DFT results

According to rev-vdW-DF2//r2SCAN+rVV10, the etch step (*Si)Si(OH)3 + H2O(g) → *SiH + Si(OH)4(g) (H2O breaking the last Si-Si back bond; once the site has reacted with 2 H2O) on mono-H-terminated Si(100)-(2×1) (one H bonded to each dimer atom) (surface unit cell of 1.18 nm²) (remark: r2SCAN+rVV10 missed its lab check on barriers; a higher saddle may lie on the way) has an energy barrier from the adsorbed state of 1.39 eV, a ΔETS (relative to the separated reactants) of 0.98 eV and an Ea,rev (from the adsorbed products) of 2.31 eV.

According to RPBE//r2SCAN+rVV10, the etch step (*O)3SiCl + HF(g) + NH3(g) → (*O)3SiF + HCl(g) + NH3(g) (HF replacing Cl, with NH3 as the proton's relay) on α-cristobalite SiO2(101) with 4.9 Cl per nm² (1.63 nm² cell) (remark: r2SCAN+rVV10 missed its lab check on barriers) has an activation energy Ea with respect to the adsorbed reactant state of 0.39 eV, a ΔETS vs. isolated reactants of 0.14 eV and a ΔE_overall (maximum of later-state minus earlier-state energy, incl. desorption) of 0.39 eV.